First-principles data

Formula  Case  Theory  Strain energy [meV/atom]  Average in-plane normal stress (+ tensile, − compressive) [GPa]
double perovskite Ba2CaOsO6  +0.75% biaxial strain in the (111) plane  PET-OMat-S (machine-learned potential)  0.941  1.337